DFT results

VCoNiPt (space group Pmmm) by r2SCAN meta-GGA -> imaginary part of the interband dielectric function at 0.5 eV 54, imaginary part of the interband dielectric function at 0.75 eV 39, imaginary part of the interband dielectric function at 1 eV 33, imaginary part of the interband dielectric function at 1.25 eV 39, imaginary part of the interband dielectric function at 1.5 eV 45, imaginary part of the interband dielectric function at 2 eV 53
Tb4Ir7Ge6 (space group Im-3m) by r2SCAN meta-GGA -> CIE 1976 lightness 78, CIELAB a* -5, CIELAB b* (+ yellow, − blue) 2, CIE 1976 a,b chroma 6